GGA-PBEsol run on rhombohedral Zr₃Nb₃Ir₂ [R32, No. 155] finished: elastic constant C44 = 84.26 GPa, Poisson's ratio (Hill average) = 0.351, longitudinal speed of sound in a polycrystal = 5.033 km/s, transverse speed of sound in a polycrystal = 2.414 km/s, elastic Debye temperature = 309.3 K
DFT-LDA run on SnFBr [C2/m], at 2 GPa (remark: without LO-TO splitting) finished: highest zone-center phonon frequency = 271 cm-1
PET-OMAD-S (machine-learned potential) run on Hf2InC [R3m] (remark: without LO-TO splitting) finished: highest zone-center phonon frequency = 601 cm-1
r2SCAN+D3(BJ) run on trigonal SrPtTeO₆ [P312, No. 149], biaxially strained by -3% in the (0001) plane finished: lowest optical phonon at the zone centre (negative if imaginary) = 128.9 cm⁻¹, mean electronic relative permittivity = 3.937, long-wavelength refractive index (mean over directions) = 1.984, birefringence (extraordinary less ordinary index) = -0.328
WC run on tetragonal Fe₂CuAl₃ [P4/mmm, No. 123], uniaxial strain ε = -1.5% along [110] finished: net magnetic moment = 0.05 μB/atom
WC run on cubic Zn₂Sn [Fm3̄m, No. 225] (remark: without LO-TO splitting) finished: highest zone-center phonon frequency = 133 cm-1
GGA-PBEsol run on rhombohedral YMg₂SbO₆ [R3, No. 146], with the lattice vectors of YCd₂SbO₆ (remark: without LO-TO splitting) finished: highest zone-center phonon frequency = 603 cm-1
r2SCAN+SOC run on tetragonal RuPt [P4/mmm, No. 123], with the lattice vectors of CoPt finished: density of states within about 0.2 eV of the Fermi level = 1.177 states/eV per atom
optB88-vdW run on tetragonal CoPb₂ [I4/mcm, No. 140] finished: density of states within about 0.2 eV of the Fermi level = 0.862 states/eV per atom
r2SCAN+SOC run on Cu3S2 [R32] finished: volume = 15.1 Å³/atom
GGA-PBEsol run on monoclinic Li₂PbGeS₃Se [Cm, No. 8], biaxially strained by +1% in the (010) plane finished: volume = 21.2 Å³/atom
rVV10 run on monoclinic InGaSSe [Cm, No. 8] finished: mean electron effective mass = 0.09 m_e
GGA-PBEsol run on 2H-VTe2 [P63/mmc] finished: density of states within about 0.2 eV of the Fermi level = 0.414 states/eV per atom, spin polarisation near the Fermi level = -36.22 %, largest spin moment on one atom = 0.857 μB
r2SCAN+rVV10 run on rhombohedral AuCrSe₂ [R3m, No. 160] finished: net magnetic moment = 0.75 μB/atom
OFR2 run on tetragonal ZnY₂ScC [P4/mmm, No. 123] finished: formation energy = -0.42 eV/atom
DD-r2SCANH run on rhombohedral Sn₂SeS₃ [R3̄m, No. 166], biaxially strained by -1.2% in the (0001) plane finished: calculated smallest direct gap = 1.892 eV
HSE run on tetragonal Ti₃MoCuNi [I4/mmm, No. 139], biaxially strained by +2% in the (110) plane finished: density of states within about 0.4 eV of the Fermi level = 0.781 states/eV per atom, energy relative to the unstrained cell = 6.456 meV/atom, mean in-plane stress, positive in tension = 3.448 GPa
r²SCAN run on monoclinic GaAlB₂P₄ [Pm, No. 6] finished: formation energy = -0.26 eV/atom
Stillinger-Weber (force field) run on rhombohedral HgZn₄STe₄ [R3m, No. 160], uniaxial strain ε = -0.5% along [11̄00] finished: energy relative to the unstrained cell = 0.126 meV/atom, uniaxial stress, positive in tension = -0.280 GPa
SOGGA11 run on rhombohedral In₃Ga₂N₄As [R3m, No. 160] finished: density of states within about 0.2 eV of the Fermi level = 0.034 states/eV per atom
HSE run on rhombohedral In₅Al₂As₄P₃ [R3m, No. 160] (remark: without LO-TO splitting) finished: highest zone-center phonon frequency = 439 cm-1
HSE12s run on rhombohedral Cu₃Mn [R3̄m, No. 166] (remark: not the ground state) finished: calculated band gap = 0.00 eV
PBEsol+DMFT run on HfTiW6 [Cmmm] finished: largest lasting moment of a d shell in the paramagnet = 0.090 μB, largest instantaneous moment of a d shell = 1.581 μB, mass enhancement of the quasiparticles = 1.021
PBEsol0 run on orthorhombic Ga₅As₄Bi [Imm2, No. 44] finished: calculated band gap = 0.60 eV
r2SCAN+D3(BJ)-ATM run on triclinic CdGa₂Se₃Te [P1, No. 1] finished: mean electronic relative permittivity = 7.068, long-wavelength refractive index (mean over directions) = 2.659
HSE run on monoclinic ScNi₂B₂ [C2/c, No. 15], with the lattice vectors of YNi₂B₂ finished: density of states within about 0.2 eV of the Fermi level = 0.360 states/eV per atom
OFR2 run on hexagonal vanadium monophosphide [P6̄m2, No. 187] finished: density of states within about 0.4 eV of the Fermi level = 0.486 states/eV per atom
r²SCAN run on tetragonal BiAlPAs [P4̄m2, No. 115] finished: formation energy = -0.07 eV/atom
r²SCAN run on orthorhombic In₃NAs₂ [Imm2, No. 44] finished: calculated band gap = 0.00 eV
r²SCAN run on orthorhombic YZn₂GaAl [Imm2, No. 44] finished: calculated band gap = 0.00 eV
r²SCAN run on AuAsO4 [C2/c] (remark: without LO-TO splitting) finished: highest zone-center phonon frequency = 865 cm-1
PET-MAD-S 1.6 (machine-learned potential) run on tetragonal SrMg₂Al₂ [I4/mmm, No. 139] finished: formation energy = -0.03 eV/atom